Calculated properties

When gaseous TiCp(NMe2) (name: (cyclopentadienyl)(dimethylamido)titanium) is calculated with B2GP-PLYP-D3(BJ)//ωB97X-D3(BJ) (remark: the singlet is spin-contaminated, so the true gap is probably about twice this), the ΔE_elec(singlet − triplet) is 0.32 eV.
We ran HSE06-D3(BJ)//r2SCAN+rVV10 with a CCSD(T) cluster correction on the etch step (*O)3ZrF + HCl(g) → (*O)2ZrClF···*OH (HCl adding across the Zr-O back bond; Zr in place of the reacting Si atom) on α-cristobalite SiO2(101) with 4.9 single silanols per nm² (1.63 nm² cell) (remark: not checked against measurements; a lower adsorbed state, with the proton already passed, may exist) and found that its binding energy of the reactant to the surface (negative if bound) is -0.48 eV.
When W_5 on 2D hexagonal BN (monolayer) (most favorable adsorption geometry found, cluster unreacted with the surface) is calculated with rev-vdW-DF2 (remark: the same calculation in r2SCAN+rVV10 missed its lab check), the binding energy per atom relative to isolated adatoms (positive = bound) is 4.57 eV, the adatom detachment energy (one atom, final state an isolated adatom) is 6.60 eV, the energy per atom relative to the bulk metal is 3.81 eV, the cluster binding energy per atom with respect to atoms in vacuum (> 0 if bound) is 4.92 eV and the energy to split into supported clusters of 3 and 2 atoms is 6.80 eV.
When an O atom (bonded to 2 In and 1 Ga; 2.70 Å from the defect) at interstitial H (charge +1; as a hydroxyl; nearest metals In at 2.6 Å, Ga at 2.7 Å, Zn at 2.7 Å, Zn at 2.8 Å and Ga at 3.0 Å) in InGaZnO4 with an amorphous structure is calculated with r2SCAN (remark: not checked against measurements; a learned potential made the glass; without the cell's charged background, about 0.2 eV higher per unit of positive charge; with the core hole its sign may differ), the O 1s XPS binding energy shift (initial-state approximation) referenced to the mean of all O sites in the defect-free film is -0.21 eV and the O 1s binding energy shift in the initial-state approximation, relative to the same atom without the defect is 0.18 eV.
When the aqueous cleavage of the Si-F bond of Si(OH)3-F by water (helped by NH3) (3 further explicit waters, etchant at 1 mol/L, associative path) is calculated with LC-ωPBE-D3(BJ)/SMD//B3LYP-D4 (remark: this method missed its lab check; the change with temperature is unreliable), the log10 of the reaction rate per bond in 1/s from the Eyring equation at 80 °C with 1 M etchant is 5.3.
We ran rev-vdW-DF2 on benzene adsorbed on bare NiSi(010), in the setting Pnma, whose b is the shortest axis (non-dissociative adsorption, θ = 0.89 nm⁻²) (remark: may include a relaxation of the slab itself; the thin slab distorts; the surface is metastable, as it has a lower form) and found that its closest bonding distance of adsorbate C to surface Ni is 2.11 angstrom.
When an Al atom (bonded to 3 O at 1.77 to 1.85 Å and 2 Ru at 2.52 to 2.92 Å; 2.3 Å into the amorphous Al2O3 from the electrode's outer plane) in a stack of a-Al2O3 between ruthenium (0001) contacts is calculated with LAK ΔSCF on r2SCAN geometries (remark: atoms' shifts narrowly missed their lab check; one small model of the interface; the stack has a lower, rebuilt form; the oxide's binding energies are probably too high), the Al 2p binding energy relative to the Fermi level, calibrated to one measured line is 73.72 eV.
We ran r2SCAN+rVV10 on polar orthorhombic Pca2₁ ZrO2 with La on an Zr site paired with a vacant O site at the 180° domain wall on (100) (with tetragonal displacements continuing across the wall and no slip of the polar layers, defect associate of charge +1 occupying (0, 0, 0) and (0.25, -0.25, 0.25) in reduced coordinates of the nonpolar parent, 3-fold coordinated oxygen site, 51 Å² of wall per associate) (remark: the defect changes its form as the wall passes) and found that its d_min(La) in the preferred domain is 2.19 angstrom and its Q_B(La), lower-energy domain is 2.11 e.